First-principles data

| Compound | Space group | System | Method | Lowest optical-branch frequency at the BZ center (negative for an imaginary mode) [cm^-1] |
|---|---|---|---|---|
| monoclinic As2Se3 (arsenic selenide) | C2/m | uniaxially strained by +3% along [100] | PET-OMat-S+D3(BJ) (machine-learned potential) | 52.66 |
| orthorhombic Cd2Mg3O6Zn | Amm2 | - | r²SCAN+rVV10 | 39.16 |